cubic LuAl (No. 221) (+1.6% uniaxial strain along [001]) was studied in HSE06, where its lowest optical phonon at the zone centre (negative if imaginary) equals 229.8 cm⁻¹. Within PET-MAD-S 1.6 (machine-learned potential), BaPdInGa (R3m) is found to have a lowest optical phonon at the zone centre (negative if imaginary) of 72.39 cm⁻¹.